Calculated properties

hexagonal Ba2Ag6AlGa3 (P-6m2); PET-OMat-S (machine-learned potential) (remark: without LO-TO splitting); highest Γ-point phonon frequency 240 cm-1